At the CCSD(T)//PBE0-D3(BJ) level, the gas-phase reaction Si(vinyl)4 → SiH(vinyl)3 + C2H2 (remark: not checked against measurements) shows a one-step enthalpy of the transition state relative to the reactants at 298 K of 378.8 kJ mol⁻¹.
According to PW6B95-D3(BJ)//ωB97X-D3(BJ), the gas-phase formation of W(SiCl₃)F₅ and HF from WF₆ and SiHCl₃ by silylation (remark: not checked against measurements) has a H(TS) − H(separated reactants) at 298 K on the singlet (S = 0) surface of 222.5 kJ mol⁻¹.
According to CCSD(T)//PBE0-D3(BJ), the gas-phase reaction Si(nPr)Cl3 → SiHCl3 + propene (remark: not checked against measurements) has a one-step enthalpy of the transition state relative to the reactants at 298 K of 326.3 kJ mol⁻¹.
According to PBE0-D3(BJ)//ωB97X-D3(BJ), the gas-phase oxidative addition PtCl2(CO)2 + SiH2Cl2 → PtH(SiHCl2)Cl2(CO)2 (remark: the same calculation in ωB97M-V missed its lab check on activation energies) has a H(TS) − H(separated reactants) at 298 K on the singlet (S = 0) surface of 93.7 kJ mol⁻¹.
According to ωB97M(2)//PBE0-D3(BJ), the gas-phase reaction Mo(OiPr)6 + NH3 → Mo(NH2)(OiPr)5 + iPrOH (remark: not checked against measurements; the barrier from the reactants' complex may be much higher) has a ΔH‡ (298 K), one step, relative to separated reactants of 92.1 kJ mol⁻¹.
According to PBE0-D3(BJ), the gas-phase reaction Al(iPr-amd)(CH3)2 → Al(CH3)3 + CH3CH(CH3)NCNCH(CH3)CH3 (iPr-amd: N,N'-diisopropylacetamidinate) (remark: the same calculation in ωB97M-V missed its lab check on main-group barriers; the saddle lies below the separated products; a bond opens before this saddle, over an unknown barrier) has an Eyring activation enthalpy at 298 K (single step) of 245.6 kJ mol⁻¹ and an entropy of activation at 298 K and 1 bar for a single step of 5 J/(mol K).
According to r2SCAN-D4//ωB97X-D3(BJ), the gas-phase reaction Co(CH₂CHCH₂)(CO)₃ + HCl → CoCl(CO)₃ + CH₃CHCH₂ (remark: the same calculation in ωB97M-V missed its lab check on activation energies) has a ΔH‡(298 K) relative to separated reactants on the triplet surface of 120.9 kJ mol⁻¹.
According to CCSD(T)//PBE0-D3(BJ), the gas-phase reaction AlEt3 + HF → AlEt2F + C2H6 (remark: not checked against measurements; the reactants first form a complex; the barrier from the reactants' complex may be much higher) has a ΔH‡ (298 K), one step, relative to separated reactants of -22.3 kJ mol⁻¹.
At the PBE0-D3(BJ)//ωB97X-D3(BJ) level, the gas-phase reaction Al(CH3)3 + Si(OH)(OSiH3)3 → Al(CH3)2(OH) + Si(CH3)(OSiH3)3 (second reactant: a molecular model of a lone silanol; surface modeled: silica) (remark: not checked against measurements) shows a H(TS) − H(separated reactants) at 298 K on the singlet (S = 0) surface of 10.5 kJ mol⁻¹.
According to PBE0-D3(BJ), the gas-phase reaction SiH3(NMe2) → SiH(NMe2) + H2 (remark: the same calculation in ωB97M-V missed its lab check) has a one-step enthalpy of the transition state relative to the reactants at 298 K of 241.6 kJ mol⁻¹ and a ΔS‡ (298 K, 1 bar), one step of 5 J/(mol K).
According to ωB97M-V//PBE0-D3(BJ), the gas-phase reaction Ag(NEt2) → Ag(NHEt) + C2H4 (remark: not checked against measurements; the program warned about an electronic state) has a one-step enthalpy of the transition state relative to the reactants at 298 K of 224.6 kJ mol⁻¹, a one-step Gibbs energy of the transition state relative to the reactants at 298 K and 1 bar of 224 kJ mol⁻¹, a one-step Gibbs energy of the transition state relative to the reactants at 500 K and 1 bar of 223 kJ mol⁻¹ and a one-step Gibbs energy of the transition state relative to the reactants at 700 K and 1 bar of 222 kJ mol⁻¹.
According to CCSD(T)//PBE0-D3(BJ), the gas-phase reaction RuHF4 → RuF3 + HF (remark: not checked against measurements; a lower saddle may have been missed) has a one-step enthalpy of the transition state relative to the reactants at 298 K of 62.5 kJ mol⁻¹.
At the ωB97M-V//ωB97X-D3(BJ) level, the homogeneous gas reaction WO₂Cl₂ + CH₄ → W(CH₃O)(OH)Cl₂ (addition route) (remark: not checked against measurements; strong spin-orbit coupling is left out) shows a H(TS) − H(separated reactants) at 298 K on the singlet (S = 0) surface of 389.3 kJ mol⁻¹.
According to PBE0-D3(BJ), the gas-phase reaction ZrCl3(NiPr2) → ZrCl3(NHiPr) + propene (remark: not checked against measurements) has a one-step enthalpy of the transition state relative to the reactants at 298 K of 267.9 kJ mol⁻¹ and a ΔS‡ (298 K, 1 bar), one step of 19 J/(mol K).
According to r2SCAN-D4//ωB97X-D3(BJ), the gas-phase oxidative addition IrCp(CO) + SiH2Cl2 → IrH(SiHCl2)Cp(CO) (remark: the same calculation in ωB97M-V missed its lab check on activation energies; strong spin-orbit coupling is left out) has a ΔH‡(298 K) relative to separated reactants on the triplet surface of -12.8 kJ mol⁻¹.
At the r2SCAN-D4//ωB97X-D3(BJ) level, the gas-phase protolysis Ir(EtCp)(chd) + HCOOH → Ir(HCOO)(chd) + EtCpH (EtCpH: 1-ethylcyclopentadiene, chd: 1,3-cyclohexadiene) (remark: the same calculation in ωB97M-V missed its lab check on activation energies; the saddle lies below the separated products) shows a H(TS) − H(separated reactants) at 298 K on the singlet (S = 0) surface of 103.0 kJ mol⁻¹.
At the r2SCAN-D4//PBE0-D3(BJ) level, the gas-phase reaction NbCl5 + HF → NbFCl4 + HCl (remark: not checked against measurements; the barrier from the reactants' complex may be much higher) shows a ΔH‡ (298 K), one step, relative to separated reactants of -11.1 kJ mol⁻¹.
At the PBE0-D3(BJ)//ωB97X-D3(BJ) level, the gas-phase reaction Ru(chd)(CO)2 + SiH3OH → RuH(OSiH3)(chd)(CO)2 (second reactant: a molecular model of a lone silanol, in its smallest model; surface modeled: silica; chd: 1,3-cyclohexadiene) (remark: not checked against measurements) shows a H(TS) − H(separated reactants) at 298 K on the singlet (S = 0) surface of 79.1 kJ mol⁻¹.
At the r2SCAN-D4//PBE0-D3(BJ) level, the gas-phase reaction SiH2(NEt2)2 + NH3 → SiH2(NH2)(NEt2) + HNEt2 (remark: not checked against measurements; the barrier from the reactants' complex may be much higher) shows a ΔH‡ (298 K), one step, relative to separated reactants of 99.5 kJ mol⁻¹.
According to r2SCAN-D4//PBE0-D3(BJ), the gas-phase reaction HfCl3(NiPr2) → HfCl3(NHiPr) + propene (remark: not checked against measurements) has a one-step enthalpy of the transition state relative to the reactants at 298 K of 251.4 kJ mol⁻¹.
According to PW6B95-D3(BJ)//ωB97X-D3(BJ), the ligand redistribution TaCl₅(g) + SiH₂Cl₂(g) → TaHCl₄(g) + SiHCl₃(g) (remark: not checked against measurements) has a H(TS) − H(separated reactants) at 298 K on the singlet (S = 0) surface of 58.4 kJ mol⁻¹.
According to r2SCAN-D4//ωB97X-D3(BJ), the gas-phase oxidative addition Ir(MeCp) + NH3 → IrH(MeCp)(NH2) (remark: the same calculation in ωB97M-V missed its lab check on activation energies; strong spin-orbit coupling is left out) has a ΔH‡(298 K) relative to separated reactants on the triplet surface of -88.8 kJ mol⁻¹.
At the r2SCAN-D4//ωB97X-D3(BJ) level, the gas-phase ligand exchange WCl6 + AlH(CH3)2 → WHCl5 + Al(CH3)2Cl (remark: not checked against measurements) shows a H(TS) − H(separated reactants) at 298 K on the singlet (S = 0) surface of 17.2 kJ mol⁻¹.
At the ωB97M(2)//PBE0-D3(BJ) level, the gas-phase reaction Ru(iPr-amd)2(CO)2 + H2 → RuH(iPr-amd)(CO)2 + HiPr-amd (iPr-amd: N,N'-diisopropylacetamidinato) (remark: not checked against measurements; oxidative addition wasn't searched) shows a ΔH‡ (298 K), one step, relative to separated reactants of 127.4 kJ mol⁻¹.